Computed values

Formula & Symmetry & System & Method & Remark & Surface energy [J/m²] \\
\hline
HfAl8C7(10-17) surface & No. 166 & - & r2SCAN meta-GGA & may be polar & 2.06 \\
half-Heusler ScNiSb & F-43m & (210) surface, no spin & r2SCAN+rVV10 & - & 1.84 \\
Ga2V4O9(0001) surface & No. 165 & - & r2SCAN meta-GGA & - & 1.29 \\
Pb15RhS32(101) surface & No. 1 & - & r2SCAN meta-GGA & - & 0.30 \\
Se5S(203) surface & No. 5 & - & r2SCAN+rVV10 & - & 0.22 \\
RbBa2ReO6 & P21/c & (001) surface & r2SCAN meta-GGA & - & 0.55 \\
GdO(0001) surface & No. 156 & - & r2SCAN+rVV10 & - & 0.91 \\
HfNbSi(112) surface & No. 139 & - & r2SCAN meta-GGA & - & 2.08 \\
Hf12Re3Os6Ag5(100) surface & No. 65 & - & r2SCAN meta-GGA & - & 1.27 \\
Tl2WO6(31-1) surface & No. 14 & - & r2SCAN meta-GGA & perhaps lowered by a distortion & 0.70 \\
CuAl3O6(40-1) surface & No. 8 & - & r2SCAN+U & may be polar & 1.22 \\
Pd9Pt2Ge2Te4(100) surface & No. 42 & - & r2SCAN meta-GGA & - & 0.13 \\